According to HSE06-D3(BJ)//r2SCAN+rVV10, the reaction O-H* + Hf(MeCp)2Me2 → O-Hf(MeCp)Me2* + MeCpH (Hf(MeCp)2Me2 = dimethylbis(methylcyclopentadienyl)hafnium) at a full inhibitor layer of butanethiol (bound by BuSH + OH* → C4H9S* + H2O; 3.3 per nm²) on amorphous HfO₂ film surface with an areal OH density of 6.7/nm² (1.19 nm² of surface per supercell) (remark: not checked against measurements; a surface atom is drawn up, over an unknown barrier; one patch of a glass that a learned potential made; the separated products may be too high) has an overall reaction energy, separated reactants to separated products of 1.00 eV. According to ωB97M-V//ωB97X-D3(BJ), the gas-phase dissociation Hf(OH)⁺ → Hf⁺ + OH (remark: not checked against measurements; spin-contaminated; an atom's spin-orbit lowering may be too small) has a dissociation energy D_0 of 5.67 eV.